Calculated properties

formula	space group	system	method	remark	result
thortveitite-type Lu₂Si₂O₇	-	nitrogen-on-oxygen substitution (N(O)), site 2c at 0 0 0.5	r2SCAN with HSE06 band edges	-	transition level above valence band (+1/0) 1.42 eV; transition level below conduction band (+1/0) 5.12 eV; transition level above valence band (0/-1) 2.87 eV; transition level below conduction band (0/-1) 3.67 eV
Mg2GeSiN4	Pmn21	N vacancy, site 2a at 0 0.64 0.65	DD-RSH-CAM	further charges may be stable	transition level above valence band (+2/+1) 0.91 eV; transition level below conduction band (+2/+1) 3.90 eV; transition level above valence band (+1/0) 3.58 eV; transition level below conduction band (+1/0) 1.24 eV; transition level above valence band (0/-1) 4.01 eV; transition level below conduction band (0/-1) 0.80 eV
monoclinic HfO₂	P2₁/c	sulfur-on-oxygen substitution (S(O))	PBE0	-	metastable transition level above valence band (+4/+3) 2.42 eV; metastable transition level above valence band (+3/+2) 1.25 eV; metastable transition level above valence band (+2/+1) 2.90 eV; metastable transition level above valence band (+1/0) 1.92 eV
BiIn3S4	Cc	Sn on Bi's site	r2SCAN+rVV10 with HSE06 band edges	-	transition level above valence band (+3/+1) 0.48 eV; transition level below conduction band (+3/+1) 0.72 eV; transition level above valence band (+1/-1) 1.06 eV; transition level below conduction band (+1/-1) 0.14 eV